* Li6SnGe2O9 (space group No. 12): HSE06, on the structure from r²SCAN, of the electrons alone, at long wavelengths n_HSE06 1.807, birefringence at the HSE06 level 0.109